4H-SiC in P63mc, Er on C's site, 4H polytype, quasi-cubic (k) C site, charge +3, Er relaxed off the site, like an interstitial beside a vacancy, no free-carrier scattering, 1e20 defects/cm³
functional: PBEsol (partly with r2SCAN force constants) + T-matrix and Boltzmann transport
remark: the same calculation in r2SCAN missed its lab check on dopants that give free carriers; from a small supercell, whose images affect the defect strongly; sensitive to a small gap between the defect's levels
mode-averaged phonon scattering rate at 2 THz due solely to defect-induced mass disorder: 4.0 ns⁻¹
mode-averaged phonon scattering rate at 3 THz due solely to defect-induced mass disorder: 49 ns⁻¹
mode-averaged phonon scattering rate at 4 THz due solely to defect-induced mass disorder: 610 ns⁻¹
mode-averaged phonon scattering rate at 6 THz due solely to defect-induced mass disorder: 140 ns⁻¹
mode-averaged phonon scattering rate at 8 THz due solely to defect-induced mass disorder: 61 ns⁻¹
mode-averaged phonon scattering rate at 12 THz due solely to defect-induced mass disorder: 86 ns⁻¹

w-aluminum nitride, Fe on the Al site (FeAl), charge state +1, 4 unpaired electrons, free-carrier scattering neglected, defect concentration 1 × 10²⁰ cm⁻³
functional: r2SCAN + T-matrix and Boltzmann transport
remark: this method missed its lab check on dopants that give free carriers; leaves out scattering by the defect's spin or reorientation; sensitive to a small gap between the defect's levels
mode-averaged phonon scattering rate at 2 THz due solely to defect-induced mass disorder: 0.14 ns⁻¹
mode-averaged phonon scattering rate at 3 THz due solely to defect-induced mass disorder: 0.87 ns⁻¹
mode-averaged phonon scattering rate at 4 THz due solely to defect-induced mass disorder: 3.7 ns⁻¹
mode-averaged phonon scattering rate at 6 THz due solely to defect-induced mass disorder: 53 ns⁻¹
mode-averaged phonon scattering rate at 8 THz due solely to defect-induced mass disorder: 53 ns⁻¹
mode-averaged phonon scattering rate at 12 THz due solely to defect-induced mass disorder: 41 ns⁻¹